r²SCAN run on Heusler Pd2TiSn (space group Fm-3m), (110) surface, ending in Pd2TiSn over Pd2TiSn finished: surface energy = 1.35 J/m²
r²SCAN run on Sr2CuZnO2Se2(10-11) (space group #156), terminated by a half layer of O over Sr finished: work function = 2.83 eV
HSE06 run on Sc2Si9B36C(20-1) (space group #8), terminated by Si3B3C over Si, from the bulk band edges finished: electron affinity = 4.02 eV
r²SCAN run on intermetallic Gd3Sn7(001) (space group #65), terminated by GdSn4 over Gd2Sn3 and, on the other side, terminated by Gd2Sn3 over GdSn4 finished: mean surface energy = 0.91 J/m², mean tensile surface stress averaged over directions = 1.2 N/m